Formula & Space group & Case & Theory & Result \\
\hline
Cd1 Mg1 S4 Zn2 & R3m & -0.75% (0001) biaxial strain & LDA & average electron effective mass 0.17 m0 \\
Y2Pt4ZnGa3 & P-4m2 & -2.4% uniaxial strain along [110] & mBEEF & DOS near EF (about ±0.2 eV) 0.391 states/eV per atom; strain energy per atom 4.744 meV per atom; uniaxial stress (+ tensile, − compressive) -3.327 GPa \\
Se2 Te1 & P41212 & - & SCAN & optical transition energy (median) 2.484 eV \\
Al1 Fe1 Rh2 & P4/mmm & parallel spins & r2SCAN & net magnetic moment μ 1.13 μB/atom \\
Al2 Ga1 Sb3 & P63mc & - & PET-OMat-S (machine-learned potential) & E_f -0.14 eV/atom \\
Cs3TaSe3Te & Cmc21 & - & HSE06 & calculated lowest direct band-gap energy E_dir 2.877 eV \\
indium disilicate (In2Si2O7) & C2/m & under uniaxial strain of -1% in the [001] direction & PBEsol & calculated lowest direct band-gap energy E_dir 2.844 eV \\
Hg2Mg3S4Se & I-4m2 & - & PET-MAD-S 1.6 (machine-learned potential) & frequency of the lowest Γ-point optical mode (negative values denote imaginary frequencies) 25.49 cm⁻¹ \\